First-principles data

crystal, symmetry, method, DOS within ~0.2 eV of E_F [states/eV per atom]
ordered Sb1.5P1.5AsGa, "R3m, no. 160", r2SCAN, 0.214
Hf2Mo2CN3, "P-6m2, no. 187", LAK, 0.478